Calculated properties

- In2VO4(AsO4) [Amm2]: DFT-r2SCAN heat of formation -1.94 eV atom⁻¹
- Ta4Mo9As4 [C2/m], no spin: DFT-r2SCAN heat of formation -0.23 eV atom⁻¹
- molybdenum(V) oxide [C2/m]: r²SCAN+U heat of formation -1.93 eV atom⁻¹
- KNb8O14 [P63/mmc]: DFT-r2SCAN heat of formation -2.56 eV atom⁻¹
- Rh2ZnTe [Fm-3m]: r²SCAN+rVV10 heat of formation -0.15 eV atom⁻¹
- CsAu [Fm-3m]: r²SCAN+rVV10 heat of formation -0.23 eV atom⁻¹
- BaSr2GeI2 [C2/m]: r²SCAN+rVV10 heat of formation -1.37 eV atom⁻¹
- Ta4Mo2Re2O23 [R32]: r²SCAN+rVV10 heat of formation -2.40 eV atom⁻¹